Relaxed structures from a DFT study of Al on Y's site next to Ge on Y's site in Y2O3 (Ia-3)

They can include metastable forms, forms that only their symmetry keeps from distorting, and reference structures, such as a clean host or a free molecule. Many lattices were held, and may come from another functional. Learned potentials proposed many of the starting structures, and made any amorphous part.

A supercell with the defect (1 Al, 1 Ge, 48 O and 30 Y atoms, charge +1), relaxed in r2SCAN:
80
Lattice="0 10.6089 0 0 0 -10.6089 -10.6089 0 0" pbc="T T T"
Y -5.309 0.036 -10.592
Y -2.561 2.236 -10.575
Y -5.309 5.332 -10.601
Al -0.274 10.361 -10.475
O -6.784 1.391 -9.564
O -3.776 3.915 -9.564
O -9.123 6.729 -9.568
O -1.495 9.256 -9.645
O -0.854 1.253 -9.303
O -9.541 3.788 -9.268
O -6.439 9.131 -9.295
O -4.259 6.818 -9.234
O -9.41 9.742 -9.193
O -3.905 1.024 -9.114
O -6.682 4.259 -9.131
O -1.373 6.365 -9.123
Y -5.283 2.664 -8.293
Y 0.001 7.973 -8.315
Y -7.67 0.026 -7.994
Y -8.299 5.33 -7.97
Y -2.978 5.307 -7.953
Y -2.281 10.573 -7.948
Y -10.579 2.622 -7.658
Y -5.334 7.96 -7.641
O -9.229 1.046 -6.802
O -1.352 4.252 -6.797
O -6.699 6.371 -6.766
O -3.946 9.552 -6.807
O -6.346 1.492 -6.667
O -4.242 3.808 -6.676
O -9.546 6.856 -6.651
O -1.038 9.112 -6.68
O -1.49 1.368 -6.373
O -9.107 3.953 -6.384
O -3.823 6.687 -6.357
O -6.848 9.249 -6.366
Y -10.603 0.073 -5.283
Y -7.994 2.345 -5.325
Y -2.63 2.991 -5.296
Y -10.602 5.325 -5.27
Y -5.293 5.293 -5.304
Y -7.918 7.639 -5.268
Y -2.637 8.279 -5.294
Y -5.293 10.588 -5.334
O -3.834 1.361 -4.236
O -6.79 3.903 -4.235
O -1.488 6.691 -4.226
O -9.686 1.652 -4.104
O -1.036 3.796 -3.892
O -6.339 6.783 -3.933
O -4.244 9.119 -3.91
O -3.927 4.237 -3.8
O -9.23 6.478 -3.759
O -8.844 9.509 -3.795
O -1.341 9.582 -3.823
O -6.79 0.942 -3.746
Y -5.287 2.67 -2.97
Y -0.014 8.061 -2.845
Ge -7.991 0.08 -2.696
Y -7.629 5.316 -2.641
Y -2.285 5.266 -2.641
Y -2.963 10.578 -2.615
Y -10.544 2.52 -2.308
Y -5.334 7.945 -2.32
O -8.635 1.293 -1.559
O -6.882 9.685 -1.647
O -9.225 4.19 -1.507
O -3.947 6.359 -1.512
O -4.186 1.495 -1.368
O -6.318 3.848 -1.37
O -1.058 6.745 -1.376
O -1.208 0.802 -1.267
O -6.854 6.76 -1.056
O -10.008 9.216 -1.054
O -1.453 3.836 -1.039
O -3.901 9.228 -1.042
Y -7.906 2.966 -0.044
Y -10.604 5.272 -0.01
Y -2.66 7.602 -0.021
Y -8.136 8.426 -0.047

A supercell with the defect (1 Al, 1 Ge, 48 O and 30 Y atoms, charge +1), relaxed in HSE06:
80
Lattice="0 10.6089 0 0 0 -10.6089 -10.6089 0 0" pbc="T T T"
Y -5.306 0.036 -10.585
Y -2.56 2.23 -10.581
Y -5.307 5.331 -10.602
Al -0.288 10.351 -10.476
O -6.783 1.392 -9.563
O -3.78 3.915 -9.563
O -9.13 6.725 -9.565
O -1.503 9.252 -9.633
O -0.863 1.253 -9.298
O -9.54 3.785 -9.268
O -6.437 9.139 -9.288
O -4.258 6.814 -9.235
O -9.401 9.725 -9.181
O -3.905 1.027 -9.116
O -6.682 4.257 -9.136
O -1.377 6.364 -9.128
Y -5.283 2.664 -8.296
Y -0.002 7.97 -8.314
Y -7.665 0.027 -7.989
Y -8.301 5.326 -7.972
Y -2.981 5.305 -7.955
Y -2.279 10.576 -7.945
Y -10.576 2.622 -7.654
Y -5.33 7.958 -7.637
O -9.228 1.046 -6.801
O -1.355 4.252 -6.796
O -6.698 6.369 -6.766
O -3.947 9.552 -6.804
O -6.348 1.489 -6.667
O -4.242 3.809 -6.677
O -9.544 6.852 -6.653
O -1.042 9.116 -6.679
O -1.488 1.37 -6.374
O -9.108 3.953 -6.387
O -3.826 6.686 -6.359
O -6.844 9.244 -6.363
Y -0.001 0.085 -5.282
Y -7.999 2.345 -5.325
Y -2.63 2.996 -5.298
Y -10.604 5.327 -5.273
Y -5.291 5.291 -5.304
Y -7.91 7.626 -5.275
Y -2.636 8.28 -5.294
Y -5.293 10.587 -5.336
O -3.838 1.362 -4.237
O -6.786 3.902 -4.236
O -1.484 6.692 -4.229
O -9.705 1.671 -4.122
O -1.043 3.808 -3.895
O -6.339 6.778 -3.935
O -4.245 9.119 -3.912
O -3.926 4.237 -3.803
O -9.227 6.484 -3.763
O -8.844 9.525 -3.774
O -1.344 9.579 -3.822
O -6.792 0.942 -3.746
Y -5.284 2.674 -2.974
Y -0.015 8.063 -2.842
Ge -7.977 0.082 -2.691
Y -7.625 5.319 -2.641
Y -2.279 5.266 -2.644
Y -2.975 10.574 -2.619
Y -10.539 2.525 -2.314
Y -5.334 7.94 -2.316
O -8.631 1.3 -1.58
O -6.887 9.688 -1.638
O -9.222 4.191 -1.504
O -3.945 6.359 -1.509
O -4.189 1.489 -1.37
O -6.321 3.854 -1.373
O -1.059 6.737 -1.379
O -1.218 0.804 -1.27
O -6.85 6.762 -1.059
O -1.447 3.829 -1.041
O -10.017 9.204 -1.04
O -3.908 9.225 -1.044
Y -7.899 2.972 -0.046
Y -10.605 5.267 -0.011
Y -2.661 7.594 -0.022
Y -8.14 8.428 -0.034

A supercell with the defect (1 Al, 1 Ge, 48 O and 30 Y atoms, charge +1), relaxed in PBEsol:
80
Lattice="0 10.6089 0 0 0 -10.6089 -10.6089 0 0" pbc="T T T"
Y -5.307 0.037 -10.589
Y -2.564 2.232 -10.58
Y -5.309 5.33 -10.602
Al -0.275 10.36 -10.478
O -6.779 1.393 -9.559
O -3.787 3.913 -9.562
O -9.133 6.726 -9.565
O -1.497 9.248 -9.633
O -0.869 1.258 -9.295
O -9.539 3.795 -9.264
O -6.438 9.14 -9.291
O -4.258 6.809 -9.233
O -9.4 9.721 -9.18
O -3.906 1.025 -9.121
O -6.684 4.256 -9.137
O -1.379 6.365 -9.13
Y -5.284 2.663 -8.298
Y -0.003 7.968 -8.316
Y -7.66 0.026 -7.988
Y -8.306 5.327 -7.971
Y -2.987 5.306 -7.954
Y -2.276 10.576 -7.945
Y -10.578 2.627 -7.649
Y -5.33 7.958 -7.634
O -9.228 1.051 -6.799
O -1.358 4.253 -6.789
O -6.7 6.371 -6.762
O -3.943 9.55 -6.799
O -6.348 1.485 -6.668
O -4.242 3.813 -6.677
O -9.543 6.844 -6.655
O -1.042 9.121 -6.681
O -1.482 1.372 -6.372
O -9.115 3.95 -6.387
O -3.83 6.688 -6.36
O -6.835 9.243 -6.369
Y -10.607 0.082 -5.284
Y -7.995 2.343 -5.327
Y -2.631 2.999 -5.297
Y -10.604 5.327 -5.272
Y -5.292 5.292 -5.304
Y -7.912 7.626 -5.276
Y -2.636 8.285 -5.293
Y -5.292 10.586 -5.334
O -3.839 1.363 -4.236
O -6.781 3.902 -4.234
O -1.48 6.693 -4.224
O -9.684 1.656 -4.106
O -1.038 3.807 -3.893
O -6.34 6.776 -3.932
O -4.24 9.122 -3.91
O -6.787 0.947 -3.753
O -3.924 4.236 -3.806
O -9.226 6.479 -3.768
O -8.855 9.504 -3.801
O -1.344 9.578 -3.826
Y -5.284 2.672 -2.976
Y -0.013 8.057 -2.853
Ge -7.999 0.082 -2.696
Y -7.623 5.316 -2.641
Y -2.279 5.269 -2.643
Y -2.974 10.576 -2.62
Y -10.541 2.531 -2.307
Y -5.332 7.941 -2.315
O -8.641 1.307 -1.556
O -6.881 9.68 -1.639
O -9.223 4.191 -1.498
O -3.945 6.36 -1.506
O -4.182 1.488 -1.371
O -6.322 3.852 -1.374
O -1.061 6.744 -1.378
O -1.213 0.815 -1.274
O -6.844 6.756 -1.058
O -9.994 9.207 -1.057
O -1.45 3.839 -1.042
O -3.904 9.226 -1.045
Y -7.9 2.975 -0.041
Y -10.606 5.271 -0.009
Y -2.663 7.594 -0.02
Y -8.133 8.425 -0.037

A supercell with the defect (1 Al, 1 Ge, 48 O and 30 Y atoms, charge +1), relaxed in RPBE:
80
Lattice="0 10.6089 0 0 0 -10.6089 -10.6089 0 0" pbc="T T T"
Y -5.307 0.037 -10.592
Y -2.562 2.24 -10.574
Y -5.311 5.331 -10.6
Al -0.259 10.371 -10.485
O -1.499 9.261 -9.651
O -6.79 1.389 -9.563
O -3.772 3.918 -9.569
O -9.118 6.727 -9.572
O -0.846 1.275 -9.308
O -9.546 3.783 -9.268
O -6.433 9.124 -9.297
O -4.264 6.824 -9.237
O -9.404 9.749 -9.19
O -3.907 1.019 -9.107
O -6.681 4.263 -9.12
O -1.371 6.365 -9.116
Y -5.283 2.664 -8.291
Y -10.605 7.975 -8.316
Y -7.668 0.026 -7.993
Y -8.298 5.332 -7.969
Y -2.979 5.308 -7.953
Y -2.277 10.575 -7.949
Y -10.579 2.625 -7.656
Y -5.335 7.961 -7.642
O -9.23 1.043 -6.805
O -1.351 4.258 -6.804
O -6.698 6.369 -6.773
O -3.947 9.559 -6.816
O -6.339 1.5 -6.662
O -4.247 3.801 -6.672
O -1.031 9.108 -6.678
O -9.551 6.867 -6.647
O -1.492 1.365 -6.367
O -9.101 3.957 -6.378
O -3.819 6.686 -6.354
O -6.854 9.253 -6.363
Y -10.599 0.069 -5.284
Y -7.989 2.347 -5.324
Y -2.63 2.991 -5.296
Y -10.602 5.326 -5.271
Y -5.294 5.294 -5.304
Y -7.921 7.643 -5.266
Y -2.637 8.279 -5.295
Y -5.29 10.588 -5.334
O -3.823 1.359 -4.239
O -6.794 3.909 -4.237
O -1.494 6.686 -4.232
O -9.671 1.639 -4.089
O -1.029 3.788 -3.895
O -6.336 6.791 -3.936
O -4.246 9.111 -3.914
O -3.928 4.243 -3.793
O -9.233 6.471 -3.752
O -8.845 9.49 -3.824
O -1.339 9.585 -3.818
O -6.78 0.95 -3.74
Y -5.284 2.671 -2.968
Y -0.013 8.057 -2.849
Ge -8.011 0.082 -2.695
Y -7.631 5.315 -2.639
Y -2.285 5.266 -2.641
Y -2.962 10.58 -2.616
Y -10.549 2.522 -2.304
Y -5.333 7.944 -2.32
O -6.872 9.677 -1.648
O -8.656 1.284 -1.518
O -9.23 4.193 -1.511
O -3.948 6.353 -1.518
O -4.186 1.502 -1.365
O -6.318 3.836 -1.365
O -1.053 6.753 -1.375
O -1.206 0.808 -1.286
O -9.985 9.218 -1.072
O -1.462 3.843 -1.034
O -6.858 6.752 -1.049
O -3.893 9.23 -1.038
Y -7.911 2.964 -0.037
Y -10.604 5.273 -0.009
Y -2.662 7.602 -0.021
Y -8.128 8.423 -0.049
